Simulation summary

formula  space group  functional  K_0 [GPa]
MgZr3  Cmcm, No. 63  PET-MAD-S 1.6 (machine-learned potential)  69
CaSc2AlO  P4/mmm, No. 123  SevenNet-0 (machine-learned potential)  87
Sn2GeSi  P-6m2, No. 187  DFT-LDA  61
Ti4Ir3RhSb4  P-43m, No. 215  PET-OMAD-S (machine-learned potential)  154
CsScS2  R-3m, No. 166  DFT-LDA  59
Ag2Al2TeSe3  C2, No. 5  DFT (PBEsol)  58
In5GaP5Bi  Pmm2, No. 25  DFT (PBEsol)  61
SrOsRuO6  P312, No. 149  DFT-LDA  109
Nb2Pt  I4/mcm  SevenNet-0 (machine-learned potential)  212
HfPd4Au  F-43m, No. 216  MACE-MPA-0 (machine-learned potential)  175
B4NP3  P3m1, No. 156  MACE-MPA-0 (machine-learned potential)  166
ZnCdSn2Sb4  I-4  PET-OMat-S (machine-learned potential)  36
TiMnRhSn  F-43m, No. 216  HSE06 hybrid DFT  202
Ca6SeTe5  C2/m, No. 12  DFT (PBEsol)  42
ScZrSnN  P-3m1, No. 164  DFT (PBEsol)  135
Mg3TiIr4  P4/mmm, No. 123  DFT (PBEsol)  180
CsRbCu2BrCl3  Cm  DFT (PBEsol)  25
V2ZnN  P6_3/mmc, No. 194  MACE-MPA-0 (machine-learned potential)  172
MgRuIrGa  F-43m, No. 216  DFT (PBEsol)  194
Hf2V3Cu  R-3m, No. 166  DFT (PBEsol)  162
Sc3Y2N5  Immm, No. 71  r2SCAN meta-GGA  191
Pb6SnSe7  R-3m, No. 166  PET-MAD-S 1.6 (machine-learned potential)  47
Hf4Al2CN  P-3m1  DFT (PBEsol)  154
Sc6Se3Te2O  C2/m, No. 12  DFT (PBEsol)  79
WPdNi4  F-43m  SevenNet-0 (machine-learned potential)  215
AgCuIn2SeSTe2  P1, No. 1  MACE-MPA-0 (machine-learned potential)  43
MgCuP  F-43m  MACE-MPA-0+D3(BJ) (machine-learned potential)  96
Ti2W2C3  I4/mmm, No. 139  PET-OMat-S (machine-learned potential)  233
Be2Zn4S2TeSe3  C2  SevenNet-l3i5+D3(BJ) (machine-learned potential)  72
MnPd2Pb  Fm-3m  DFT (PBEsol)  131
Al5AsSb4  I-4  DFT (PBEsol)  57
ScSbSe3  P2_1/m, No. 11  PET-OMAD-S+D3(BJ) (machine-learned potential)  44